First-principles data

compound & space group & case & method & remark & result \\
\hline
cassiterite (O$_{2}$Sn) & - & N replacing O ($\mathrm{N_{O}}$), net spin 1 μB at charge +4 and 2 μB at charge +3, in a metastable form at charge +4 & HISS & it has rearranged away from the named sites; the same atoms are lower as another defect; one charge is never the lowest (negative U); an unsure charge correction & ΔQ (+4/+3) 6.52 amu^½ Å; maximum ionic displacement between the +4 and +3 charge states 0.66 Å \\
HfO2 & Pca21 & N on O's site, on the O site with 3 Hf neighbours at a mean 2.10 Å, net spin 1 μB at charge +4 and 0 μB at charge +3 & r2SCAN & it has rearranged away from the named sites; one charge is never the lowest (negative U) & ΔQ (+4/+3) 2.81 amu^½ Å; maximum ionic displacement between the +4 and +3 charge states 0.19 Å \\
cubic diamond (C) & - & N–vacancy defect pair ($\mathrm{N_{C}}$–$\mathrm{V_{C}}$), net spin 2 μB at charge -1 and 1 μB at charge -2 & r2SCAN & - & ΔQ (-1/-2) 0.35 amu^½ Å; maximum ionic displacement between the -1 and -2 charge states 0.04 Å \\
monoclinic Ga$_{2}$O$_{3}$ & - & N–vacancy defect pair ($\mathrm{N_{O}}$–$\mathrm{V_{O}}$), on the O site with 4 Ga neighbours at a mean 2.01 Å and the O site with 3 Ga neighbours at a mean 1.87 Å, net spin 1 μB at charge +2 and 0 μB at charge +1, in a metastable form at charge +1 & r2SCAN & - & ΔQ (+2/+1) 2.08 amu^½ Å; maximum ionic displacement between the +2 and +1 charge states 0.21 Å \\
rutile (O$_{2}$Ti) & - & Fe replacing Ti ($\mathrm{Fe_{Ti}}$), net spin 5 μB at charge -1 and 4 μB at charge -2 & HISS & depends on the cell's size & ΔQ (-1/-2) 1.28 amu^½ Å; maximum ionic displacement between the -1 and -2 charge states 0.11 Å \\
Si & - & Al–Ga defect pair ($\mathrm{Al_{Si}}$–$\mathrm{Ga_{Si}}$), net spin 1 μB at charge -1 and 0 μB at charge -2 & HISS & the pair isn't bound at some charges & ΔQ (-1/-2) 1.65 amu^½ Å; maximum ionic displacement between the -1 and -2 charge states 0.14 Å \\
GaN & - & Fe–Ge defect pair ($\mathrm{Fe_{Ga}}$–$\mathrm{Ge_{Ga}}$), net spin 5 μB at charge +1 and 4 μB at charge 0 & HSE06 & - & ΔQ (+1/0) 0.92 amu^½ Å; maximum ionic displacement between the +1 and 0 charge states 0.09 Å \\
3C-CSi & No. 216 & Ru replacing Si ($\mathrm{Ru_{Si}}$), net spin 1 μB at charge +1 and 0 μB at charge 0 & DD-r²SCAN & - & ΔQ (+1/0) 0.48 amu^½ Å; maximum ionic displacement between the +1 and 0 charge states 0.03 Å \\
AsGa & - & Se–vacancy defect pair ($\mathrm{Se_{As}}$–$\mathrm{V_{As}}$), net spin 1 μB at charge +1 and 0 μB at charge 0 & HISS & one charge is never the lowest (negative U) & ΔQ (+1/0) 10.37 amu^½ Å; maximum ionic displacement between the +1 and 0 charge states 0.88 Å \\
HfO$_{4}$Zr & No. 7 & Ge replacing Hf ($\mathrm{Ge_{Hf}}$), net spin 1 μB at charge +1 and 0 μB at charge 0 & HSE06 & - & ΔQ (+1/0) 3.54 amu^½ Å; maximum ionic displacement between the +1 and 0 charge states 0.24 Å \\
GaP & - & Rh replacing Ga ($\mathrm{Rh_{Ga}}$), net spin 2 μB at charge 0 and 3 μB at charge -1, in a metastable form at charge 0 & DD-r²SCAN & - & ΔQ (0/-1) 1.82 amu^½ Å; maximum ionic displacement between the 0 and -1 charge states 0.11 Å \\
hexagonal BN & - & N-site vacancy ($\mathrm{V_{N}}$), net spin 0 μB at charge +1 and 1 μB at charge 0 & DD-r²SCAN & - & ΔQ (+1/0) 1.93 amu^½ Å; maximum ionic displacement between the +1 and 0 charge states 0.32 Å \\